Calculated properties

## rocksalt strontium telluride (Fm-3m)
HSE06 results
ΔEf: -1.96 eV atom⁻¹

## NaCaB5O6(OH)6·5H2O (P-1)
r²SCAN+D4 results
ΔEf: -1.75 eV atom⁻¹